First-principles data

[LAK on r²SCAN geometries] amorphous In-Ga-Zn-O (In:Ga:Zn = 1:4:1), O atom (bonded to 1 In, 1 Ga and 1 Zn; 3.43 Å from the defect) at an O vacancy (charge +2; the missing O was bonded to 1 In and 2 Ga; nearest metals Ga at 2.6 Å, In at 2.6 Å, Ga at 2.8 Å, Ga at 3.0 Å and Ga at 3.2 Å) (remark: such values missed their lab check; a learned potential made the glass): ¹⁷O quadrupole coupling constant (C_Q) = 4.91 MHz
[LAK on r²SCAN geometries] amorphous ternary oxide containing gallium and zinc in a mole ratio of 1 to 5, O atom (bonded to 4 Zn; 3.19 Å from the defect) at interstitial H (charge +1; as a hydroxyl; nearest metals Zn at 2.4 Å, Zn at 2.5 Å, Zn at 2.6 Å, Zn at 2.8 Å and Zn at 2.8 Å) (remark: such values missed their lab check; a learned potential made the glass): ¹⁷O quadrupole coupling constant (C_Q) = 1.77 MHz
[HSE06 on r²SCAN geometries] amorphous ternary oxide containing gallium and zinc in a mole ratio of 1 to 1, O atom (bonded to 2 Ga and 2 Zn at 1.85 to 2.36 Å), pristine, quenched model 4 (remark: such values missed their lab check; a learned potential made the glass): ¹⁷O quadrupole coupling constant (C_Q) = 3.82 MHz
[r²SCAN] amorphous In-Ga-Zn-O (In:Ga:Zn = 2:3:1), O atom (bonded to 1 In and 2 Ga at 1.85 to 2.10 Å), pristine, quenched model 7 (remark: such values missed their lab check; a learned potential made the glass): ¹⁷O quadrupole coupling constant (C_Q) = 4.58 MHz, asymmetry parameter of the nuclear quadrupole interaction = 0.67
[r²SCAN] amorphous form of In2O3, O atom (bonded to 4 In; 2.69 Å from the defect) at interstitial H (charge -1; as H on metal; nearest metals In at 2.0 Å, In at 2.1 Å, In at 2.4 Å, In at 2.8 Å and In at 3.3 Å) (remark: such values missed their lab check; a learned potential made the glass; usually not the lowest form at this charge): ¹⁷O quadrupole coupling constant (C_Q) = 3.30 MHz, asymmetry parameter of the nuclear quadrupole interaction = 0.18
[HSE06 on r²SCAN geometries] amorphous ternary oxide containing gallium and zinc in a mole ratio of 5 to 1, O atom (bonded to 2 Ga and 1 Zn at 1.83 to 1.98 Å), pristine, quenched model 3 (remark: such values missed their lab check; a learned potential made the glass): ¹⁷O quadrupole coupling constant (C_Q) = 4.86 MHz
[LAK on r²SCAN geometries] amorphous ternary oxide containing gallium and zinc in a mole ratio of 2 to 1, O atom (bonded to 1 Ga and 2 Zn; 2.39 Å from the defect) at interstitial H (charge -1; as H on metal; nearest metals Ga at 1.7 Å, Ga at 1.8 Å, Zn at 2.7 Å, Zn at 3.0 Å and Ga at 3.1 Å) (remark: such values missed their lab check; a learned potential made the glass; usually not the lowest form at this charge): ¹⁷O quadrupole coupling constant (C_Q) = 3.98 MHz
[HSE06 on r²SCAN geometries] amorphous In-Ga-Zn-O (In:Ga:Zn = 1:3:6), O atom (bonded to 2 Ga and 1 Zn; 3.04 Å from the defect) (the lower in coupling of 2 such) at an O vacancy (charge 0; the missing O was bonded to 1 Ga and 3 Zn; nearest metals Zn at 1.5 Å, Ga at 1.6 Å, Zn at 2.0 Å, Zn at 2.7 Å and Zn at 3.5 Å) (remark: such values missed their lab check; a learned potential made the glass): ¹⁷O quadrupole coupling constant (C_Q) = 5.65 MHz
[LAK on r²SCAN geometries] amorphous ternary oxide containing indium and gallium in a mole ratio of 1 to 2, O atom (bonded to 2 Ga; 3.90 Å from the defect) at an O vacancy (charge +2; the missing O was bonded to 1 In and 2 Ga; nearest metals Ga at 2.0 Å, Ga at 2.1 Å, In at 2.2 Å, Ga at 3.3 Å and Ga at 3.5 Å) (remark: such values missed their lab check; a learned potential made the glass): ¹⁷O quadrupole coupling constant (C_Q) = 4.26 MHz
[r²SCAN] amorphous In-Ga-Zn-O (In:Ga:Zn = 3:2:1), O atom (bonded to 2 In and 2 Ga; 3.33 Å from the defect) at an O vacancy (charge +2; the missing O was bonded to 1 In, 2 Ga and 1 Zn; nearest metals In at 2.3 Å, Zn at 2.4 Å, Ga at 2.6 Å, Ga at 2.7 Å and Ga at 3.1 Å) (remark: such values missed their lab check; a learned potential made the glass; the sign means little, as η is near 1): ¹⁷O quadrupole coupling constant (C_Q) = 3.69 MHz, asymmetry parameter of the nuclear quadrupole interaction = 0.92
[LAK on r²SCAN geometries] amorphous In-Ga-Zn-O (In:Ga:Zn = 3:1:1), O atom (bonded to 3 In; to 4 In without the defect; 3.25 Å from the defect) at an O vacancy holding two H (charge +2; as one H on metal and a hydroxyl; the missing O was bonded to 4 In; nearest metals In at 2.1 Å, In at 2.5 Å, In at 2.6 Å, In at 3.1 Å and In at 3.7 Å) (remark: such values missed their lab check; a learned potential made the glass): ¹⁷O quadrupole coupling constant (C_Q) = -3.63 MHz
[HSE06 on r²SCAN geometries] amorphous ternary oxide containing indium and zinc in a mole ratio of 2 to 1, O atom (bonded to 3 In and 1 Zn; 3.08 Å from the defect) at interstitial H (charge -1; as a hydroxyl; nearest metals Zn at 2.4 Å, Zn at 2.7 Å, Zn at 2.7 Å, In at 2.8 Å and In at 2.9 Å) (remark: such values missed their lab check; a learned potential made the glass; it may ionize in a larger cell; metals trap two of the electrons, and in HSE06 such forms are almost never as stable as charge +1; includes a lasting rearrangement of the glass): ¹⁷O quadrupole coupling constant (C_Q) = 2.82 MHz